| formula | system | functional | result |
|---|---|---|---|
| gaseous GeCl2(NMe3) | name: dichloro(trimethylamine)germanium | ωB97M-V//ωB97X-D3(BJ) | Cl 3p share of the orbital emptied by vertical ionization 36 %; Ge 4s share of the orbital emptied by vertical ionization 26 %; Ge 4p share of the orbital emptied by vertical ionization 24 %; N 2p share of the orbital emptied by vertical ionization 7 %; root-mean-square radius of the orbital emptied by vertical ionization 2.0 Å |
| gaseous TaCl4(OiPr) | name: tetrachloro(isopropoxo)tantalum | ωB97M-V//ωB97X-D3(BJ) | Cl 3p share of the orbital emptied by vertical ionization 99 %; root-mean-square radius of the orbital emptied by vertical ionization 2.4 Å |